fully H-covered Si(110) surface (one terminal H per first-layer Si), band of the rock of CH3 bonded to Si (the 3rd highest in wavenumber of 3 such; one mode per cell) at the reacting site after the step Si-H* + SiMe3(NMe2) → Si-SiMe3* + HNMe2, 1.3 nm² supercell / r²SCAN+rVV10 (remark: not checked against measurements; the product may have lower forms) / infrared intensity (per cell, field normal to the surface) 0.0 km/mol
second TS in the F⁻ cleavage of the Si-N bond of SiF₃-NHSiH₃ in water (cluster model of Si₃N₄), 6 further explicit waters, etchant at 1 mol/L, associative path; at this point: Si-O forms / ωB97M-V/SMD//B3LYP-D4 / Si-N Wiberg bond order (bond to the leaving group) 0.72 / intrinsic atomic orbital charge on the central Si 1.96 e / intrinsic atomic orbital charge on the leaving N -1.19 e / Si-O Wiberg bond order (forming bond) 0.13
α-Al₂O₃ (0001) (hydroxylated, bridging OH: 15.3 nm⁻²), surface O atom (bonded to H and 2 Al, and to Al of the adsorbate; donating 2 H bonds to O; 0.2 Å above the adsorbate-free surface's top heavy atom) beside intact adsorbed Al(iBu)3, surface coverage 0.73 nm⁻² / PBEsol ΔSCF on r²SCAN+rVV10 geometries (remark: its lab check passed, but had no case like this) / core-level O 1s binding energy (from the vacuum level of the adsorbate-free surface, calibrated to one measured line) 536.20 eV / core-level O 1s binding-energy shift (relative to the substrate's own line) 1.86 eV
zinc-blende GaSb (F-43m), vacancy of Sb, net spin 1 μB at charge 0 and 0 μB at charge -1 / HSE06 (remark: one charge is never the lowest (negative U); the same atoms are lower as another defect; one vibration describes it poorly; such values missed their lab check) / effective phonon energy (charge 0, along the 0/-1 configuration coordinate) 7 meV / Huang Rhys factor (charge -1, from the geometry of charge 0) 46 / effective phonon energy (charge -1, along the 0/-1 configuration coordinate) 9 meV
Zn_4 on the (101) face of α-cristobalite SiO₂, single silanol number 4.9 OH/nm², lowest-energy structure lying parallel to the surface / r²SCAN+rVV10 (remark: the flat form isn't level) / shortest Zn-Zn distance within the cluster 2.60 Å / shortest distance to a surface H atom 2.67 Å / net Bader charge on the cluster 0.16 e / net Hirshfeld spin moment on the cluster 0.0 μB / adhesion energy against the free cluster frozen in this shape (positive if bound) 0.70 eV
hexagonal gallium mononitride, complex of a manganese substitutional on gallium and a silicon substitutional on gallium (Mn_Ga–Si_Ga), charge 0, spin 5/2, about Cs symmetry, nucleus: Ga with 4 N at 1.91 to 1.97 Å, 3.19 Å from the atom with the most spin, mean of 2 alike / DD-PBE0 on HSE06 geometries (remark: the isotropic part lacks core polarization) / isotropic ⁶⁹Ga hyperfine coupling a 8.44 MHz / axial ⁶⁹Ga hyperfine coupling b (A∥ = a + 2b) 0.64 MHz
3C-SiC (F-43m), Co on Si's site, net spin 3 μB at charge 0 and 4 μB at charge -1, in a metastable form at charge 0 / DD-r²SCAN (remark: the spin is unsure; such values missed their lab check) / vertical emission energy if radiative (electron capture at charge 0) 1.19 eV / vertical photoionization energy (electron release from charge -1) 1.80 eV / vertical emission energy if radiative (hole capture at charge -1) 0.80 eV / vertical photoionization energy (hole release from charge 0) 1.41 eV
dissociation of adsorbed MoI₂ into MoI* and I* on Si-terminated Mo₅Si₃(110) / rev-vdW-DF2 (remark: this method puts whole depositions too far uphill) / reaction energy (each species adsorbed separately) 0.60 eV
amorphous In-Ga oxide (In:Ga = 1:2), In atom (neighbours O at 2.07, 2.13, 2.13, 2.14 and 2.27 Å; nearest metal Ga at 3.04 Å), defect-free, quenched sample 7 / r²SCAN ΔSCF (remark: not checked against measurements; a learned potential made the glass) / core-level In 3d binding-energy shift (relative to its element's mean in the defect-free film) -0.12 eV
an In vacancy near the interface of amorphous HfO2 on amorphous In2O3, 3.0 Å into the amorphous In2O3 from interface 1 / HSE06 (remark: one site in one model; shallow levels aren't counted; includes a wider rearrangement of the stack) / stable charge with the Fermi level at the VBM of amorphous In2O3 3 e / stable charge with the Fermi level at the CBM of amorphous In2O3 -1 e
Si2N2O (Cmc21), C on N's site next to C on N's site, charge 0, spin 1, about C1 symmetry / r²SCAN on HSE06 geometries (remark: such values missed their lab check; not corrected for spin contamination) / zero-field splitting D (spin-spin part only) 3132 MHz / size of the zero-field splitting E (spin-spin part only) 499 MHz
reaction N2H4* → 2 NH2* on Ru(10-15) precovered with 2.4 Me-amd per nm², 1.69 nm² cell, Me-amd: N,N'-dimethylacetamidinate / rev-vdW-DF2 (remark: this method missed its lab check on clean surfaces' barriers) / activation barrier from the adsorbed reactant 0.35 eV / reverse activation barrier from the separately adsorbed products 2.38 eV